DFT results

formula  space group  functional  remark  energy relative to the P63/mmc order [meV/atom]
NaLiSe2  P-3m1  HSEsol  doubtful: it includes the strain energy of another functional's geometry  -10.28
Ta2NbN3  P-3m1  DFT (r2SCAN)  doubtful: it includes the strain energy of another functional's geometry  0.090
LiNbS2  P-3m1  DFT (LDA)  doubtful: it includes the strain energy of another functional's geometry  289.9
NaLiS2  P-6m2  DFT (PBE)  doubtful: it includes the strain energy of another functional's geometry  36.60